DFT results

- lithium niobate-type ZnGeO3, at 3 GPa: PBEsol volume 9.4 Å³ per atom
- tetragonal ScNb4Fe5 [P4/mmm, tetragonal]: WC density of states within about 0.2 eV of the Fermi level 0.825 states/eV per atom, spin polarisation near the Fermi level 63.49 %, largest spin moment on one atom 1.179 μB
- monoclinic C4H4N8O2 [P21/c, monoclinic], +2.4% uniaxial strain along [001], other dimensions held: HISS calculated band gap 4.09 eV
- CaV2In4 [I4/mmm], on the lattice of CaTi2In4: r2SCAN magnetic moment 0.67 μB per atom
- C10H9N3 [P-1], at 1 GPa: HSE06+D3 calculated band gap 3.51 eV
- cubic Mg6BiSbN [F-43m, cubic], +3% biaxial strain in the (001) plane, other dimensions held: r2SCAN density of states within about 0.2 eV of the Fermi level 0.391 states/eV per atom, energy relative to the unstrained cell 11.48 meV/atom, mean in-plane stress, positive in tension 2.989 GPa
- monoclinic Mg3CdZn2S6 [Cm, monoclinic]: r2SCAN volume 22.0 Å³ per atom
- orthorhombic TiNb6Ge [Amm2, orthorhombic]: r2SCAN density 8.033 g/cm³, mean distance to the nearest neighbour 2.821 Å, lattice constant a 3.398 Å, lattice constant b 9.059 Å, lattice constant c 9.106 Å, mean distance from the Ge site to its 14 nearest neighbours 3.016 Å